{"compound": "trigonal In2AlP3", "space_group": "P3m1", "method": "r²SCAN", "C33 [GPa]": 145.7, "C44 [GPa]": 34.24, "ν (Hill average)": 0.276, "Vickers hardness predicted by an empirical model [GPa]": 5.913, "longitudinal sound speed in the polycrystalline material [km/s]": 5.587, "transverse sound velocity vt of the polycrystalline aggregate [km/s]": 3.110}
{"compound": "tetragonal ordered GaP0.25Sb0.75", "space_group": "P-4m2", "method": "PBEsol", "remark": "doubtful: the gap is so narrow that the bands may be crossed or inverted", "calculated energy gap [eV]": 0.0}
{"compound": "orthorhombic AuFeOTe", "space_group": "Cmme", "system": "-2.25% biaxial strain in the (001) plane", "method": "PBE", "max. atomic spin moment ms [Bohr magnetons]": 3.075, "strain energy [meV atom⁻¹]": 10.97, "average in-plane normal stress (+ tensile, − compressive) [GPa]": -4.212}
{"compound": "orthorhombic ordered W0.5Mo0.5O3", "space_group": "Cmm2", "system": "+1% uniaxial strain along [010]", "method": "PBE", "a-axis length [Å]": 10.80, "b lattice parameter [Å]": 10.93, "cell length c [Å]": 3.917, "density ρ [g/cm³]": 5.396, "average nearest-neighbor distance [Å]": 1.786, "shortest center-to-vertex distance in the Mo coordination polyhedron [Å]": 1.742}
{"compound": "orthorhombic Mg10AlAs", "space_group": "Amm2", "method": "LDA", "calculated energy gap [eV]": 0.0}
{"compound": "Y2Sc2InN5", "space_group": "I4mm", "system": "+1% biaxial strain in the (001) plane", "method": "PBEsol", "calculated energy gap [eV]": 0.2}
{"compound": "tetragonal Mn5Co4Ni", "space_group": "P4/mmm", "method": "PBE", "density of states N(E) averaged over approximately EF ± 0.2 eV [states/eV per atom]": 0.835, "spin polarization around the Fermi energy [%]": 62.46, "max. atomic spin moment ms [Bohr magnetons]": 3.056}
{"compound": "Cu2PtNi", "space_group": "Cmmm", "method": "PET-OMat-S (machine-learned potential)", "ΔEf [eV atom⁻¹]": 0.0}